Calculated properties

r²SCAN+U predicts that Rb₂Li₂PuO₄ (C2/m, no. 12) has an O 2p PDOS per atom integrated over occupied states of 5.1 and a barycentre of the filled part of the O 2p band referenced to the valence band edge Ev of -2.35 eV.
DFT-r2SCAN predicts that CoPd₄Ag (P4/mmm, no. 123) has a Co 3d PDOS per atom integrated over occupied states of 7.5, a centre of gravity of the occupied Co 3d states with respect to the Fermi energy of -2.79 eV, a Pd 4d PDOS per atom integrated over occupied states of 9.4, a centre of gravity of the occupied Pd 4d states with respect to the Fermi energy of -2.56 eV, an Ag 4d PDOS per atom integrated over occupied states of 9.8 and a centre of gravity of the occupied Ag 4d states with respect to the Fermi energy of -4.40 eV.
DFT-r2SCAN gives NaRa₄Sb₃O₁₂ (Im3̄m, no. 229) a Sb 5s PDOS per atom integrated over occupied states of 0.7, a barycentre of the filled part of the Sb 5s band referenced to the valence band edge Ev of -7.57 eV, a Sb 5p PDOS per atom integrated over occupied states of 1.1, a barycentre of the filled part of the Sb 5p band referenced to the valence band edge Ev of -4.22 eV, an O 2p PDOS per atom integrated over occupied states of 5.2 and a barycentre of the filled part of the O 2p band referenced to the valence band edge Ev of -1.62 eV.
DFT-r2SCAN predicts that Y₃Al₄Sn₂ (C2/m, no. 12) has a Sn 5p PDOS per atom integrated over occupied states of 3.0 and a centre of gravity of the occupied Sn 5p states with respect to the Fermi energy of -3.25 eV.